Calculated properties

Calculations on single Li atom on a pristine 2D GaS sheet, one monolayer thick and freestanding (where the atom settles on the sheet) with r2SCAN+rVV10 (remark: this method missed its lab check) yield a vertical distance from the sheet midplane of 3.66 Å.
With r2SCAN+rVV10, we obtain for single Ru atom on freestanding pristine monolayer PtSe2 in the 1T phase (where the atom settles on the sheet) (remark: this method missed its lab check) a vertical distance from the sheet midplane of 2.41 Å.
Calculations on one Y atom on a free-standing h-BN monolayer with a four-atom vacancy (one B atom plus its three nearest neighbors removed) (where the atom settles on the sheet) with r2SCAN+rVV10 (remark: this method missed its lab check) yield a vertical distance from the sheet midplane of 0.75 Å.
With r2SCAN+rVV10, we obtain for Cr adatom on freestanding pristine h-BN monolayer, biaxially stretched by 6% (where the atom settles on the sheet) (remark: this method missed its lab check) a vertical distance from the sheet midplane of 2.44 Å.
With r2SCAN+rVV10, we obtain for one Zn atom on free-standing graphene with a six-atom hole (one ring) whose 6 rim atoms are replaced by O (at the transition state for passing through) a vertical distance from the sheet midplane of 0.00 Å, a Bader effective charge of Zn, positive for electron loss of 0.13 e, a site-projected moment of Zn (Hirshfeld scheme) of 0.00 μB, a total spin moment of the cell of 0 μB, a shortest Zn–O interatomic distance of 2.84 Å and an energy cost of deforming the sheet of 0.01 eV.
Calculations on one Ni atom on free-standing pristine monolayer 1H-WSe2, at 4% biaxial tension (where the atom settles on the sheet) with r2SCAN+rVV10 (remark: this method missed its lab check) yield a vertical distance from the sheet midplane of 0.81 Å.
Calculations on Ir/1H-MoTe2 free-standing monolayer with one Te2 double vacancy, both Te atoms of a column removed (one Ir atom) (transition state for permeation through the layer) with r2SCAN+rVV10 yield a vertical distance from the sheet midplane of 0.00 Å, a Bader effective charge of Ir, positive for electron loss of -0.74 e, a site-projected moment of Ir (Hirshfeld scheme) of 0.10 μB, a total spin moment of the cell of 1 μB, a shortest Ir–Mo interatomic distance of 2.39 Å and an energy cost of deforming the sheet of 2.41 eV.
With r2SCAN+rVV10, we obtain for one Ir atom on free-standing pristine monolayer 1H-MoS2, at 2% biaxial tension (where it lands) (remark: this method missed its lab check) a vertical distance from the sheet midplane of 2.62 Å.
With r2SCAN+rVV10, we obtain for one Rh atom on a free-standing pristine MoSe2 monolayer with the trigonal prismatic 1H structure (where the atom settles on the sheet) (remark: this method missed its lab check) a vertical distance from the sheet midplane of 2.80 Å.
With r2SCAN+rVV10, we obtain for one Pt atom on a free-standing pristine MoSe2 monolayer with the trigonal prismatic 1H structure (transition state for permeation through the layer) (remark: the top is a crossing of two electronic states) a vertical distance from the sheet midplane of 0.61 Å, a Bader effective charge of Pt, positive for electron loss of -0.33 e, a site-projected moment of Pt (Hirshfeld scheme) of 0.16 μB, a total spin moment of the cell of 2 μB, a shortest Pt–Se interatomic distance of 2.41 Å and a shortest Pt–Mo interatomic distance of 2.48 Å.
With r2SCAN+rVV10, we obtain for Al on free-standing graphene with a quadruple vacancy formed by removing one C and its three nearest neighbours (transition state for permeation through the layer) a vertical distance from the sheet midplane of 1.82 Å, a Bader effective charge of Al, positive for electron loss of 1.06 e, a site-projected moment of Al (Hirshfeld scheme) of 0.18 μB, a total spin moment of the cell of 1 μB, a shortest Al–C interatomic distance of 2.08 Å and an energy cost of deforming the sheet of 0.92 eV.
With r2SCAN+rVV10, we obtain for one Al atom on free-standing monolayer 1H-MoSe2 with two Se vacancies, one in each face and as close as they can be (at the transition state for passing through) a vertical distance from the sheet midplane of 1.18 Å, a Bader effective charge of Al, positive for electron loss of 1.24 e, a site-projected moment of Al (Hirshfeld scheme) of 0.01 μB, a total spin moment of the cell of 1 μB, a shortest Al–Mo interatomic distance of 2.44 Å and an energy cost of deforming the sheet of 3.39 eV.